Simulation summary

crystal & system & theory & remark & initial-state O 1s core-level binding energy shift relative to the O average in the defect-free film [eV] & initial-state oxygen 1s core-electron binding energy minus that of the same atom without the defect [eV] \\
\hline
amorphous Ga2O3 & O atom (bonded to 3 Ga; 3.18 Å from the defect) at an O vacancy holding one H (charge +1; as H on metal; the missing O was bonded to 3 Ga; nearest metals Ga at 1.7 Å, Ga at 2.5 Å, Ga at 2.6 Å, Ga at 3.6 Å and Ga at 3.6 Å) & DFT-r2SCAN & not checked against measurements; a learned potential made the glass; includes a lasting rearrangement of the glass; without the cell's charged background, about 0.2 eV higher per unit of positive charge; with the core hole its sign may differ & -0.56 & -0.04 \\